DFT results

According to r2SCAN+rVV10, a free-standing wurtzite (P6_3mc) ZnO(0001) slab with 10 cation layers (2×2 supercell, 1 O²⁻ per 36 Å² cell moved from the −P face to the +P face) (remark: not checked against measurements; the relaxation didn't fully converge) has a bond length averaged over cation layer 1 counting inward from the face toward which the polarization points of 1.987 Å, a bond length averaged over cation layer 2 counting inward from the face toward which the polarization points of 1.977 Å, a bond length averaged over cation layer 3 counting inward from the face toward which the polarization points of 1.971 Å, a bond length averaged over cation layer 4 counting inward from the face toward which the polarization points of 1.970 Å, a bond length averaged over cation layer 5 counting inward from the face toward which the polarization points of 1.970 Å and a bond length averaged over cation layer 6 counting inward from the face toward which the polarization points of 1.970 Å.